Calculated properties

chromium impurity at the CSL Σ3 (112)[1$\bar{1}$0] symmetric tilt boundary in face-centred cubic copper (substituting for Cu 2.5 Å from the boundary plane, one solute atom per 0.63 nm²) was studied in r2SCAN meta-GGA (remark: this method missed its lab check), where its dopant or impurity segregation energy, bulk Cu substitutional site as zero (negative if trapped) equals 0.02 eV.